Computed values

compound & space group & system & expt. & functional & ΔE$_{f}$ [eV/atom] \\
\hline
orthorhombic Cr$_{2}$S$_{3}$ & Pbcn & - & Cr2S3 (phase not stated): formation enthalpy -432.3 kJ/mol (298.15 K) & PBE & -0.67 \\
CaSO4·2H2O & C2/c & - & formation enthalpy -2022.6 kJ/mol for CaSO4(H2O)2 (selenite (gypsum), single crystal, 298 K) & r²SCAN & -1.72 \\
3R-ZrCl2 & R3m & - & ZrCl2 (phase not stated): formation enthalpy -120 kcal/mol (single crystal, 298.15 K) & r2SCAN+rVV10 & -2.04 \\
hexagonal Sc$_{5}$CuAs$_{3}$ & P6$_{3}$/mcm & - & - & PBE & -0.92 \\
triclinic HS$_{3}$Cl$_{3}$F$_{2}$ & P1 & ISPIN = 1 & - & r2SCAN+D4 & -0.64 \\
tetragonal Ta$_{2}$Ni & I4/mmm & ISPIN = 1 & - & PBE & -0.11 \\
CsThCl5 & Pnma & - & - & r2SCAN+rVV10 & -2.53 \\
Cs3Au(CN)2 & P-3m1 & - & - & r²SCAN & -0.36 \\
orthorhombic MnFeO$_{4}$ & Cmmm & - & - & r²SCAN & -1.69 \\
tetragonal CdInAlTe$_{4}$ & I-4 & - & - & HSE06 & -0.55 \\
tetragonal LaBi$_{2}$O$_{4}$Cl & P4/mmm & - & - & PBE & -1.99 \\
tetragonal Mn$_{3}$P$_{2}$ & P-4m2 & - & - & r²SCAN & -0.52 \\
triclinic CoMn$_{2}$ReO$_{6}$ & P1 & - & - & r2SCAN+U & -1.77 \\
rhombohedral V$_{2}$Zn$_{4}$O & R-3m & - & - & r²SCAN & -0.63 \\
monoclinic K$_{2}$AgF$_{6}$ & C2/m & - & - & HSE06 & -1.79 \\
AgTaSiO5 & C2/c & - & - & PBE & -2.28 \\